Simulation summary

TlZnMoF<sub>6</sub> (thallium zinc molybdenum fluoride) (Imma, No. 74); HSE06; maximum magnitude of the atomic-sphere moment μ(Mo) 1.74 μ_B
Tl<sub>8</sub>HfMo<sub>6</sub>O<sub>24</sub> (thallium hafnium molybdenum oxide) (C2/m, No. 12); r²SCAN; number of 4d electrons per molybdenum atom in filled states 3.4; molybdenum 4d band centre (filled states only, valence band top at zero) -3.99 eV; number of 2p electrons per oxygen atom in filled states 4.7; oxygen 2p band centre (filled states only, valence band top at zero) -2.33 eV
ScFe<sub>4</sub>B<sub>4</sub> (scandium iron boride) (P4<sub>2</sub>/n, No. 86); r²SCAN; 3d-projected local density of states at the Fermi level per eV per scandium atom 0.39; 3d-projected local density of states at the Fermi level per eV per iron atom 0.65; 2p-projected local density of states at the Fermi level per eV per boron atom 0.080
Y<sub>3</sub>Sc<sub>2</sub>Ge<sub>3</sub> (yttrium scandium germanide) (P6<sub>3</sub>/mcm, No. 193); r²SCAN; magnetic moment 0.09 μB/atom
SrNi<sub>2</sub>(PO<sub>4</sub>)<sub>2</sub>·2H<sub>2</sub>O (C2/m, No. 12); r²SCAN+U shifted to the HSE06 gap; long-wavelength refractive index 1.69; electronic dielectric constant 2.87; index of refraction n for 589 nm light 1.71; birefringence in the long-wavelength limit 0.035; birefringence at 589 nm 0.037; Abbe number 67
C<sub>9</sub>H<sub>4</sub>Br<sub>3</sub>N (P2<sub>1</sub>/c, No. 14); r²SCAN+rVV10; number of 4p electrons per bromine atom in filled states 5.0; bromine 4p band centre (filled states only, valence band top at zero) -2.29 eV
Sr<sub>3</sub>Cu<sub>2</sub>Sb<sub>4</sub> (strontium copper antimonide) (C2/m, No. 12); r²SCAN+rVV10; stiffness coefficient c<sub>11</sub> 63.1 GPa; stiffness coefficient c<sub>12</sub> 33.3 GPa; stiffness coefficient c<sub>13</sub> 21.3 GPa; stiffness coefficient c<sub>22</sub> 116 GPa; stiffness coefficient c<sub>23</sub> 36.8 GPa; stiffness coefficient c<sub>33</sub> 62.6 GPa
C<sub>8</sub>H<sub>10</sub>F<sub>3</sub>N<sub>3</sub>O<sub>3</sub> (P-1, No. 2); r²SCAN+rVV10; nearest-neighbour H–N distance 1.02 Å; nearest-neighbour C–H distance 1.08 Å; nearest-neighbour C–O distance 1.24 Å; nearest-neighbour C–N distance 1.32 Å; nearest-neighbour C–F distance 1.34 Å
Ra<sub>2</sub>PdH<sub>6</sub> (radium palladium hydride) (Cmce, No. 64); HSE06; computed energy band gap 2.86 eV
Zr4CuP (P4/mcc); r²SCAN; plasma frequency 3.00 eV; square root of the mean-square Fermi velocity 2.94 ×10⁵ m/s; ρ·λ 18.0 ×10⁻¹⁶ Ω m²; minimum unscreened plasma frequency 2.56 eV; largest intraband plasma frequency 3.73 eV; ρλ product along the best axis 13.1 ×10⁻¹⁶ Ω m²
SrY<sub>4</sub>Te<sub>6</sub> (strontium yttrium telluride) (Cmcm, No. 63); r²SCAN+rVV10; mean atomic volume 31.9 Å³/atom
Na2Mo2O5(SeO3)2 (C2/c); r²SCAN + SOC; valence-band spin-splitting energy 0.00 meV; linear-in-k valence-band spin-splitting parameter 0.00 eV Å; conduction-electron spin splitting 0.00 meV; conduction band spin splitting parameter α<sub>c</sub> 0.00 eV Å